Computed values

r2SCAN meta-GGA gives Cu3SnSe3S (space group Cm) a formation energy of -0.36 eV/atom.
r2SCAN meta-GGA predicts that Fe2TiGe (space group P4/mmm) has a formation energy of -0.26 eV/atom.
r2SCAN meta-GGA gives FrIO3 (space group R3m) a formation energy of -0.98 eV/atom.
r2SCAN+rVV10 predicts that CoC34O4 (space group R-3m) has a formation energy of 0.17 eV/atom.
r2SCAN meta-GGA gives Lu6Mn23 (space group Fm-3m) a formation energy of -0.11 eV/atom.
r2SCAN+rVV10 predicts that Na2TlSnBr6 (space group R3) has a formation energy of -1.16 eV/atom.
r2SCAN meta-GGA predicts that AuHf3N2 (space group P63/mmc) has a formation energy of -1.39 eV/atom.
r2SCAN meta-GGA predicts that Zr2Pd2AlSb (space group I-42d) has a formation energy of -0.85 eV/atom.
r2SCAN meta-GGA gives Zr4Nb2Ga3C3 (space group C2/c) a formation energy of -0.79 eV/atom.
r2SCAN meta-GGA gives Sr4InSi (space group C2/c) a formation energy of -0.39 eV/atom.
r2SCAN+rVV10 predicts that Fr2TeS2 (space group Cmc21) has a formation energy of -0.98 eV/atom.
r2SCAN+U gives Mn3OF5 (space group P-1) a formation energy of -2.73 eV/atom.
r2SCAN+rVV10 gives ScGa2Cl5 (space group C2/c) a formation energy of -1.64 eV/atom.
r2SCAN meta-GGA gives Hf2ZrRh3 (space group P4/mmm) a formation energy of -0.86 eV/atom.
r2SCAN meta-GGA predicts that CaMg3 (space group Fm-3m) has a formation energy of -0.05 eV/atom.
r2SCAN meta-GGA predicts that Ba3Pd2Ag7 (space group R-3m) has a formation energy of -0.23 eV/atom.
r2SCAN meta-GGA gives MgZr2Ga2 (space group P4/mbm) a formation energy of -0.57 eV/atom.
r2SCAN meta-GGA predicts that Sr2Ag4Ga3Ge (space group P-4m2) has a formation energy of -0.29 eV/atom.
r2SCAN meta-GGA gives Ca8Mn3N8 (space group C2/m) a formation energy of -0.99 eV/atom.
r2SCAN meta-GGA gives PbOsO3 (space group Fd-3m) a formation energy of -1.13 eV/atom.
r2SCAN meta-GGA gives Sc3In2Al (space group P4/mmm) a formation energy of -0.52 eV/atom.
r2SCAN meta-GGA gives ordered Nb3In0.25Al0.75 (space group Pmmm) a formation energy of -0.18 eV/atom.
r2SCAN meta-GGA predicts that CdCm6Si2S14 (space group P3) has a formation energy of -1.77 eV/atom.
r2SCAN meta-GGA gives Ba4YMg5 (space group P4/mmm) a formation energy of -0.04 eV/atom.